r2SCAN molecular dynamics predicts that the recoil ejection of HfCl from the surface of monoclinic HfO2 (-111) slab, initially bare and then modified by exchanging O for 2 Cl (1.5 per nm²) (kick along the outward normal to the group HfCl as a whole with ligands that it shared with its neighbours, which has 6 Hf-O, 1 Hf-Cl and 1 Cl-Hf bonds to the surface and whose Hf lies 2.49 Å below the highest atom, 1.31 nm² cell at 0 K, one trajectory after a recoil of 24.13 eV, the departing fragment being the kicked atoms with any ligands that hung on them, less any that have broken away) has a greatest force pulling the departing fragment back of 5.65 eV/Å and a rise of the departing fragment at the greatest force of 0.68 Å.